DFT results

## HfZr3Sb2As2 (P3m1), neutral V_Zr center (site 2 of 3), 32-atom simulation cell
DFT-PBEsol results
density of states within about 0.4 eV of the Fermi level: 0.457 states/eV per atom

## MgY4Rh5 (P4/mmm), neutral Y vacancy (14-fold site), 40-atom cell
DFT-PBEsol results
density of states within about 0.4 eV of the Fermi level: 0.455 states/eV per atom

## Mn3Pd4Zn (I4/mmm)
DFT-r2SCAN results
density of states within about 0.4 eV of the Fermi level: 0.291 states/eV per atom
largest spin moment on one atom: 4.240 μB

## Y8GaAl2 (P-1), neutral Ga-on-Al antisite, 33-atom cell
DFT-r2SCAN results
density of states within about 0.4 eV of the Fermi level: 0.967 states/eV per atom

## Rh2PtSn (P4/mmm), neutral Rh vacancy, 32-atom cell
DFT-PBEsol results
density of states within about 0.4 eV of the Fermi level: 0.889 states/eV per atom

## Ti4NiC2 (Cmcm)
DFT-PBEsol results
density of states within about 0.4 eV of the Fermi level: 0.600 states/eV per atom

## Nb4BC7 (P-6m2)
DFT (LDA) results
density of states within about 0.4 eV of the Fermi level: 0.367 states/eV per atom

## SnIn2GeP4 (Fmm2), neutral V_Ge center, 32-atom simulation cell
HISS results
density of states within about 0.4 eV of the Fermi level: 0.097 states/eV per atom